Calculated properties

When RuCl4 adsorbed on the Ru/Si-terminated (110) facet of RuSi with CsCl-type structure at an Cl precoverage of 6.2 per nm² (in-plane cell area 0.97 nm²) is calculated with rev-vdW-DF2 (remark: the surface itself rearranges; the layer rearranges into a higher form than its reference, and a lower one may exist; an adsorbed state may be short-lived; the search may have missed a lower arrangement of the layer), the shortest bond from adsorbate Ru to surface Si is 2.27 Å, the shortest bond from adsorbate Ru to surface Ru is 2.93 Å, the shortest bond from adsorbate Cl to surface Ru is 2.50 Å and the longest Ru-Cl bond length within the adsorbate is 2.40 Å.